DFT results

Q: What does r²SCAN-D4//ωB97X-D3(BJ) give for dissociative electron capture by BF to give B + F⁻ in the gas phase (remark: not checked against measurements)?
A: The thermodynamic threshold energy at 0 K is 4.44 eV.

Q: What does PBE0-D3(BJ) give for the gas-phase reaction Mo(NMe2)4 + H2O → Mo(NMe2)3(OH) + HNMe2?
A: The size of the imaginary frequency along the reaction coordinate at the transition state is 924 cm⁻¹, the r‡(O···H), breaking is 1.221 Å, the r‡(Mo···N), breaking is 2.120 Å, the TS N-H bond distance (bond being made) is 1.255 Å and the TS Mo-O bond distance (bond being made) is 2.318 Å.

Q: What does HSE06-D3(BJ)//r²SCAN+rVV10 with a ωB97M-V cluster correction give for the etch step (*O)3SiF + HF(g) + H2O(g) → (*O)2SiF2 + *OH + H2O(g) (HF breaking the Si-O back bond, with H2O as the proton's relay) on amorphous SiO2 with 1.4 free OH per nm² (at the Si that starts bonded to F at 1.58, O at 1.62, O at 1.64 and O at 1.66 Å, whose 1.66 Å bond breaks, 1.45 nm² cell) (remark: r2SCAN+rVV10 missed its lab check on barriers; a lower adsorbed state, with the proton already passed, may exist; one patch of a glass that a learned potential made; one site of one small amorphous model; the surface is metastable, as it has a lower form)?
A: The activation barrier relative to the adsorbed reactants is 0.44 eV.

Task: estimate the scalar-relativistic r²SCAN result for an isolated pair of neutral Ca and I atoms (lowest electronic state found).
Answer: HOMO energy at 2 Å -3.24 eV, HOMO energy at 2.2 Å -3.40 eV and HOMO energy at 2.4 Å -3.57 eV

Task: estimate the r²SCAN molecular dynamics result for one impact of a neutral 15 eV Ar atom on Mo(110) without adsorbates (incident along the normal, on a line that passes 0.87 Å from Mo at the top and 0.84 Å from Mo 2.1 Å below the top, slab at 0 K, depths below the host's highest atom, negative above it) (remark: one trajectory, not a mean).
Answer: potential energy gained by the system at time 1.3 fs -0.03 eV, potential energy gained by the system at time 8.9 fs -0.01 eV, potential energy gained by the system at time 16.6 fs 0.17 eV, potential energy gained by the system at time 24.3 fs 1.12 eV, potential energy gained by the system at time 32.9 fs 6.92 eV and potential energy gained by the system at time 37 fs 9.69 eV

Task: estimate the HSE06 on r²SCAN geometries result for an O atom (bonded to 1 In, 1 Ga and 1 Zn at 1.82 to 2.06 Å) in a-InGaZnO4 obtained at a quenching rate of 270 K ps⁻¹ (defect-free, quenched sample 3) (remark: such values missed their lab check; a learned potential made the glass).
Answer: ¹⁷O quadrupolar coupling constant C_Q -5.06 MHz

Q: What does PW6B95-D3(BJ)//ωB97X-D3(BJ) give for the gas-phase reaction MoOCl4 + Si(OH)(CH3)(OSiH3)2 → MoO(OSi(CH3)(OSiH3)2)Cl3 + HCl (second reactant: a molecular model of a silanol beside a methyl; surface modeled: a low-k organosilicate) (remark: not checked against measurements; the new group bends back onto the metal, which a surface may not allow)?
A: The Δ_rH(298 K) is -46.7 kJ mol⁻¹.

Task: estimate the PBEsol result for the band of the Si-H stretch of SiH bonded to C and two Si (one mode per cell) at the reacting site after the step SiH2Cl2(g) → SiHCl2* + H* (at the two atoms of one dimer (bare Si and bare C)) on clean Si(001)-2×1 (2.4 nm² cell) (remark: not checked against measurements; the product may have lower forms; rough, from few k-points).
Answer: in-plane IR intensity per cell (x + y) 0.0 km/mol

Q: What does ωB97M-V//ωB97X-D3(BJ) give for the gas-phase dissociation Ge(allyl)Cl3⁺ → Ge(allyl)Cl2⁺ + Cl (remark: not checked against measurements)?
A: The 0 K dissociation energy is 2.21 eV.

Task: estimate the scalar-relativistic CCSD(T) result for an isolated pair of neutral Cd and I atoms (lowest electronic state found, classical scattering by the repulsive part of the potential, by centre-of-mass energy) (remark: not checked against measurements; less sure, as one determinant describes the pair poorly).
Answer: momentum-transfer cross section at 300 eV 3.63 Å²

Q: What does DD-r²SCAN give for the point defect Zr_Hf in baddeleyite-type hafnia (net spin 0 μB at charge 0 and 1 μB at charge -1) (remark: the host also self-traps holes; such values missed their lab check)?
A: The 0 K emission peak width (FWHM) for capture of a VBM hole by the -1 charge state is 0.55 eV.

Task: estimate the CCSD(T)//ωB97X-D3(BJ) result for gaseous BMe (name: methylboron).
Answer: vertical ionization energy 8.91 eV and adiabatic ionization energy 8.87 eV

Q: What does r²SCAN+rVV10 give for one Mo atom on free-standing monolayer 1T-HfSe2 with one Se vacancy in the upper face (where it lands from above) (remark: this method missed its lab check)?
A: The out-of-plane position relative to the sheet centre plane is 1.99 Å.

Q: What does r²SCAN+rVV10//rev-vdW-DF2 give for the reaction TiCpCl3* + H* → TiCpCl2* + HCl* on Al-terminated γ-TiAl(110) (remark: this method puts whole depositions too far uphill; the energy of spin polarization is rev-vdW-DF2's; the slab's lower magnetic state isn't used)?
A: The Δ_rE for separately adsorbed species is 0.84 eV.

Q: What does HSE06 give for a Si atom (bonded to 4 Si at 2.35 to 2.37 Å; 7.2 Å into the Si from the Si/SiO2 interface at the channel's upper face) in a stack of Hf0.5Zr0.5O2/SiO2 bilayer on (001) silicon (remark: one small model of the interface)?
A: The net charge on Si from ground-state IAO population analysis is 0.00 e.

Task: estimate the rev-vdW-DF2//r²SCAN+rVV10 result for the reaction SiH2Cl2(g) → SiH2Cl* + Cl* (dissociative adsorption; SiH2Cl goes to the P atom and Cl to the Si atom) at the two atoms of one dimer (bare Si and bare P) on 2×1-reconstructed Si(001), otherwise H-terminated (2.36 nm² cell) (remark: not checked against measurements).
Answer: adsorption energy before reaction, E(adsorbed) − E(separated) -0.35 eV and reaction energy from separated reactants to product -0.71 eV